Calculated properties

Nb$_2$TaSi$_6$ (C222, #21)
functional: HISS
density of states within about 0.2 eV of the Fermi level: 0.278 states/eV per atom

Ni$_2$ZrP$_2$ (I4/mmm, #139), under biaxial strain of -1% in the (100) plane
functional: HSE06 hybrid DFT
density of states within about 0.2 eV of the Fermi level: 0.168 states/eV per atom
energy relative to the unstrained cell: 3.059 meV/atom
mean in-plane stress, positive in tension: -3.955 GPa

TiHf$_2$S$_2$Se$_4$ (P$\bar{3}$m1, #164)
functional: DFT-LDA
density of states within about 0.2 eV of the Fermi level: 0.199 states/eV per atom

Ca$_3$SrGe$_4$ (Cm, #8), +2% strain applied along the [100] axis
functional: HSE06 hybrid DFT
density of states within about 0.2 eV of the Fermi level: 0.294 states/eV per atom
energy relative to the unstrained cell: 2.270 meV/atom
uniaxial stress, positive in tension: 1.522 GPa

Mn$_2$B (dimanganese boride) (I4/mcm, #140), +2% biaxial strain parallel to (100), zero out-of-plane strain
functional: r2SCAN meta-GGA
density of states within about 0.2 eV of the Fermi level: 0.855 states/eV per atom
energy relative to the unstrained cell: 16.34 meV/atom
mean in-plane stress, positive in tension: 14.48 GPa

Mo$_5$Ti$_3$ (Im$\bar{3}$m, #229)
functional: optB88-vdW
density of states within about 0.2 eV of the Fermi level: 1.314 states/eV per atom

CoPd3Ni4 (P4/mmm)
functional: DFT (PBEsol)
density of states within about 0.2 eV of the Fermi level: 1.411 states/eV per atom
spin polarisation near the Fermi level: -71.85 %
shear modulus (Hill average): 88.54 GPa
Young's modulus (Hill average): 233.7 GPa
elastic constant C11: 352.6 GPa
elastic constant C12: 117.3 GPa

PtTa (Amm2, #38), with the lattice vectors of MoPt
functional: r2SCAN+rVV10
density of states within about 0.2 eV of the Fermi level: 0.877 states/eV per atom

Ir$_2$Rh (I4/mmm, #139)
functional: r2SCAN meta-GGA
density of states within about 0.2 eV of the Fermi level: 0.964 states/eV per atom
mean Fermi velocity: 6.310 10⁵ m/s
Drude plasma energy (mean over directions): 9.454 eV
Drude plasma energy (in the basal plane): 9.753 eV
Drude plasma energy (along c): 8.825 eV
resistivity times mean free path, ρλ (mean over directions): 4.181 10⁻¹⁶ Ω m²

TiZnAl (P-6m2), on the lattice of TiZnGa
functional: DFT (PBEsol)
density of states within about 0.2 eV of the Fermi level: 0.446 states/eV per atom
mean Fermi velocity: 3.579 10⁵ m/s
Drude plasma energy (mean over directions): 3.341 eV
Drude plasma energy (in the basal plane): 2.125 eV
Drude plasma energy (along c): 4.946 eV
resistivity times mean free path, ρλ (mean over directions): 17.67 10⁻¹⁶ Ω m²

TiW$_2$Si$_2$C$_5$ (R3m, #160), +2% strain applied along the [0001] axis
functional: HSE12s+SOC
density of states within about 0.2 eV of the Fermi level: 0.276 states/eV per atom

RuB (P-6m2), +3.6% biaxial strain in the (11-20) plane
functional: HSE06 hybrid DFT
density of states within about 0.2 eV of the Fermi level: 0.216 states/eV per atom
mean Fermi velocity: 8.221 10⁵ m/s
energy relative to the unstrained cell: 57.06 meV/atom
mean in-plane stress, positive in tension: 24.48 GPa

NbVZrN$_3$ (P3m1, #156)
functional: HSE12s
remark: doubtful: the run may have ended in a false, metastable or unconverged electronic or spin state
density of states within about 0.2 eV of the Fermi level: 0.341 states/eV per atom

Os$_3$As$_2$ (P$\bar{3}$m1, #164), [0001], [11$\bar{2}$0] shear strain component = +4.5%
functional: DFT (PBEsol)
density of states within about 0.2 eV of the Fermi level: 0.694 states/eV per atom
energy relative to the unstrained cell: 9.002 meV/atom
shear stress: 4.099 GPa

BaLu3 (P4/mmm), on the lattice of BaLa3
functional: HSE06 hybrid DFT
density of states within about 0.2 eV of the Fermi level: 1.633 states/eV per atom
mean Fermi velocity: 1.862 10⁵ m/s

B1 indium nitride
functional: optPBE-vdW
density of states within about 0.2 eV of the Fermi level: 0.086 states/eV per atom